DFT results

ScZr₂Al intermetallic (P4/mmm) by HSE12 → mean atomic volume 21.0 Å³/atom